[Boltzmann equation in PET-MAD, on a structure that the potential relaxed and DFT didn't] ScGa3O3N2 (P63/mmc), temperature: 300, grain: 20: off-diagonal share of the lattice thermal conductivity at room temperature in an MLIP-based BTE calculation = 2 %, four-phonon scattering rate normalized to the total rate for heat-carrying phonons at room temperature (BTE with MLP force constants) = 5 %, thermal-conductivity-weighted median phonon mean free path at room temperature from the BTE with a machine-learning interatomic potential = 67.5 nm, mean LTC in 20 nm grains at room temperature from Boltzmann transport calculations using a machine-learned force field = 7.74 W/(m·K)